Simulation summary

Q: What does rev-vdW-DF2//r²SCAN+rVV10 give for the etch step (*O)2SiF2 + HCl(g) → (*O)SiClF2 + *OH (HCl breaking the Si-O back bond) on OH-covered SiO$_2$ (0001) surface (α-quartz model) with 9.7 silanediol-type hydroxyls per nm², counted as OH (1.44 nm² surface cell) (remark: r2SCAN+rVV10 missed its lab check on barriers; a higher saddle may lie on the way; the saddle covers only a later part of the step)?
A: The activation energy E$_a$, referenced to the adsorbed state is 1.64 eV and the TS energy relative to separated reactants is 1.15 eV.